Compound, Space group, Case, experimental value, Functional, Remark, Result
fcc Cu Σ3 (331)/(5 5 11) [1-10] asymmetric tilt grain boundary, -, -, -, DFT-PBEsol, not checked against measurements, work of separation (W_sep) 3.47 J/m²
bare anatase TiO2(101), -, "O atom (bonded to Mo, and to Ti of the surface) of intact adsorbed MoO2Cl2, coverage 0.86 per nm²", -, r2SCAN on r2SCAN+rVV10 geometries, "partly dissociated, with a bond stretched by over 18%", initial-state Bader charge of O (no core hole) -0.94 e; atoms-in-molecules (AIM) charge on O with the core vacancy present and its charge counted -0.63 e; gain in QTAIM electron population of the adsorbate due to the core hole (exaggerates the charge transfer) 0.29
"freestanding (110)-oriented film of rocksalt AlN (Fm-3m, 7 cation layers thick)", -, bare surfaces, -, r2SCAN+rVV10, not checked against measurements, "tensile surface stress along the 2.85 Å in-plane lattice vector (compression negative) -8.45 N/m; surface stress f⊥ (perpendicular to the 2.85 Å cell edge, positive for tension) 11.09 N/m; unsigned shear surface stress along the cell's 2.85 Å side 0.01 N/m"
"substrate-free HfO2 film with a thickness of 6 cation layers, cut parallel to the (001) plane of the polar Pca21 crystal", -, "polar axis c, 1×2 cell, with 2 × (OH⁻ added on the positive face and H⁺ added on the negative face), doped with 1 Y for Hf and 1 interstitial H per 52 Å² cell, dopants in the outermost cation layer at the polarization's positive face", -, r2SCAN+rVV10, not checked against measurements, solution energy (taking up bixbyite Y2O3 and H2O and giving off monoclinic HfO2) -1.386 eV per Y
isolated system of one neutral silver atom and one neutral lead atom, -, lowest-energy electronic state found, -, scalar-relativistic r2SCAN, -, energy separation of the two lowest-lying electronic configurations found at an internuclear distance of 1.5 Å 0.62 eV; energy separation of the two lowest-lying electronic configurations found at an internuclear distance of 1.6 Å 0.21 eV; energy separation of the two lowest-lying electronic configurations found at an internuclear distance of 1.8 Å 0.31 eV; energy separation of the two lowest-lying electronic configurations found at an internuclear distance of 2 Å 0.59 eV; energy separation of the two lowest-lying electronic configurations found at an internuclear distance of 2.2 Å 0.74 eV; energy separation of the two lowest-lying electronic configurations found at an internuclear distance of 2.4 Å 0.82 eV
diamond cubic Si, Fd-3m, "B on Si's site next to interstitial Fe, charge 0, spin 3/2, about C3v symmetry, nucleus: B with 4 Si at 2.07 to 2.13 Å and 1 Fe at 2.26 Å, part of the defect, 2.26 Å from the atom with the most spin", -, DFT-HSE06, in a test radical the isotropic part was over 25% off the all-electron value, smallest-magnitude principal value of the ¹¹B hyperfine tensor -3.01 MHz; principal ¹¹B hyperfine coupling constant with the second-largest absolute value -5.97 MHz; principal ¹¹B hyperfine coupling constant with the largest absolute value -5.97 MHz; core-polarization contribution to the ¹¹B isotropic hyperfine coupling constant -0.69 MHz
gas-phase dissociative electron attachment e⁻ + GaMe3(C2H4) → GaMe3⁻ + C2H4, -, -, -, ωB97M-V//ωB97X-D3(BJ), not checked against measurements, thermodynamic energy threshold E_thr at 0 K 0.41 eV
gas-phase dissociation AsCl2(OtBu)⁺ → AsCl(OtBu)⁺ + Cl, -, -, -, ωB97M-V//ωB97X-D3(BJ), not checked against measurements; the ion is at best metastable, dissociation energy D_0 1.18 eV
3C-SiC, F-43m, S on C's site, "SiC (4H, P63mc): defect level below the conduction band 410 meV, or 0.41 eV (for S, donor, cubic site (assignment uncertain), Hall effect), defect level below the conduction band 0.275 eV (for S, donor, shallower level, assigned to hexagonal site, Hall effect)", DFT-HSE06, a less sure level; may be too deep, (+2/+1) double donor level above the valence band 1.91 eV; (+2/+1) double donor level below the conduction band 0.32 eV; (+1/0) donor level above the valence band 2.21 eV; (+1/0) donor level below the conduction band 0.02 eV
"La,Ta-codoped polar orthorhombic HfO2 (Pca2₁) with 6.25% La and 6.25% Ta on the cation sites", -, "(001) growth plane, +2% biaxial strain, disorder represented by a single quasi-random Hf28La2Ta2O64 supercell", -, HSE06 on r2SCAN+rVV10 geometries, not checked against measurements, theoretical bandgap (counting any defect levels) 5.34 eV
amorphous Al2O3 with 7.2 F per nm², -, "Si atom (bonded to 4 F, and to O of the surface) of intact adsorbed SiF4, coverage 0.90 per nm²", -, r2SCAN ΔSCF on r2SCAN+rVV10 geometries, "its lab check passed, but had no case like this; one small patch, and a learned potential made the glass; the surface is metastable, as it has a lower form; at best metastable, as a reacted form is lower; a bond of the surface opens", "EB(Si 2p3/2) (adsorbate-free surface E_vac = 0, calibrated to one experimental line) 111.14 eV"
interstitial Cl in amorphous In-Ga oxide (In:Ga = 3:1), -, "Fermi level at the conduction band minimum, against ½Cl2", -, DFT-r2SCAN, a learned potential made the glass; not checked against measurements, "σ(E_f) over sites, q = -1 0.21 eV"
reaction Ir(OH)3(g) → Ir(OH)2(g) + OH(g), -, -, -, PBE0-D3(BJ)//ωB97X-D3(BJ), not checked against measurements; a ground state's spin is unsure, BDE(0 K) 3.24 eV
"germanium-doped Hf0.5Zr0.5O2 in the polar Pca2_1 phase, Ge on 3.12% of cation sites", -, "no applied stress, Zr16Hf15GeO64 quasirandom supercell (one configuration), homogeneous reversal via polar-spacer layer interchange", -, DFT-r2SCAN, not checked against measurements, "energy of the polarization-reversed state with respect to the starting state, for a fixed dopant arrangement 0.1 meV per formula unit; switched charge density along c divided by two (Ps) 47.6 μC/cm2"
one Zr atom on free-standing graphene with a four-atom hole (one C and its three neighbours) whose 6 rim atoms each carry one H, -, -, -, RPBE on r2SCAN+rVV10 geometries, not checked against measurements; assumes that the spin changes freely; leaving the opening costs more, energy barrier for passing through the monolayer from the landing site 0.30 eV; cross-layer diffusion barrier from the global-minimum site 0.49 eV
adsorbate-free Ta(110), -, "surface Ta atom (bonded to 10 Ta, and to 2 O and C of the adsorbate; level with the adsorbate-free surface's top heavy atom) beside reacted acetic acid (split into C2H3O (on Ta) and OH (on Ta)), coverage 0.81 × 10¹⁴ cm⁻²", -, r2SCAN on r2SCAN+rVV10 geometries, other products may be lower, initial-state Bader charge of Ta (no core hole) 0.66 e; atoms-in-molecules (AIM) charge on Ta with the core vacancy present and its charge counted -0.04 e
MoOCl4* dissociation to MoOCl3* + Cl* over the hexagonal MoSi2(10-11) surface with Si termination, -, -, -, harmonic transition-state theory on rev-vdW-DF2, this method missed its lab check on barriers; it probably has a faster way to split, "log10 of the forward rate constant in s⁻¹ at 200 °C 11.7; log10 of the forward rate constant in s⁻¹ at 300 °C 11.9; log10 of the forward rate constant in s⁻¹ at 400 °C 12.1; log10 kb (s⁻¹ per site, unit coverages) at 300 °C 4.1; log10 of the reactive uptake coefficient per gas-surface collision at T = 300 °C 0.0"
InSb, F-43m, "cleavage fracture on (110) planes, both surfaces In–Sb terminated, initial interplanar distance 2.32 Å at the cleavage plane", -, r2SCAN+rVV10 on r2SCAN geometries, not checked against measurements, "work of cleavage into two relaxed (1×1) surfaces 1.09 J/m²; ideal work of separation W_sep to create two unrelaxed surfaces 1.777 J/m²; peak cohesive stress in unrelaxed cleavage, approximated by the stress at r2SCAN's peak-stress opening 10.2 GPa"
a free-standing (011) film of 8 cation layers cut from polar orthorhombic (Pca21) ZrO2, -, "polar axis c, with 2 × (O replaced by 2 F) on each face per 38 Å² cell", -, r2SCAN+rVV10, not checked against measurements; it may have no barrier to the lower form; only metastable, mean cation Bader charge QB in cation layer 7 from the positively polarised surface 2.70 e; mean cation Bader charge QB in cation layer 8 from the positively polarised surface 2.72 e
α-cristobalite SiO2(101) surface with 4.9 single silanol groups per nm², -, "surface O atom (bonded to H and Si, and to Zr of the adsorbate; 0.1 Å above the adsorbate-free surface's top heavy atom) beside the adsorbed product of the step O-H* + Zr(NMe2)4 → O-Zr(NMe2)3* + HNMe2, coverage 0.61 × 10¹⁴ cm⁻²", -, r2SCAN+rVV10, the product may have lower forms, oxygen–hydrogen bond length 0.97 angstrom; oxygen–silicon bond length 1.65 angstrom; O(surface)-Zr(adsorbate) bond distance 2.57 angstrom
amorphous HfO2 with 6.7 OH groups/nm², -, "C atom (bonded to 3 H and Al; C-Al 1.99 Å) of intact adsorbed AlMe3, coverage 0.84 × 10¹⁴ cm⁻²", -, HSE06 ΔSCF on r2SCAN+rVV10 geometries, "not checked against measurements; one small patch, and a learned potential made the glass; a bond of the surface opens", C 1s CLS (reference: C bonded to 3 H and Al in TMAl gas) -1.45 eV
"WCl5 on NH-terminated TiN(111), with 1 ML NH in the next-layer N sites", -, molecularly adsorbed at 1.08 per nm², -, r2SCAN+rVV10, an idealized termination, "total Bader charge summed over the adsorbate atoms, net of nuclear charge -0.76 e; Φ(with adsorbate) − Φ(without adsorbate) 2.66 eV; adsorbate magnetic moment, Hirshfeld spin analysis, magnitude 1.87 μ_B"
amorphous InGaZnO4 of low density (4.75 g/cm³), -, "Zn atom (bonded to 4 O at 1.89 to 2.21 Å), defect-free, quenched sample 1", -, HSE06 on r2SCAN geometries, "such values missed their lab check; a learned potential made the glass; the sign means little, as η is near 1", nuclear quadrupole coupling constant C_Q of ⁶⁷Zn 28.3 MHz
Y/Cl co-substituted anatase TiO2 with 2 Y on the Ti sublattice and 2 Cl on the O sublattice per 8 f.u., -, "stress-free P-1 cell, most stable atomic arrangement found", -, r2SCAN+rVV10, not checked against measurements; functionals give different forms of the anatase cell, "min(a, b, c) 3.850 angstrom; intermediate unit-cell dimension 3.935 angstrom; longest lattice parameter 10.654 angstrom; V/Z 39.85 Å3; maximum displacement d_max from ideal sites 1.22 angstrom"